Q: What does PET-OMat-S (machine-learned potential) give for the (010) surface of PtNiGeSi (P2_1/m) (d_slab = 5.4 Å)?
A: The specific surface energy is 1.29 J m-2.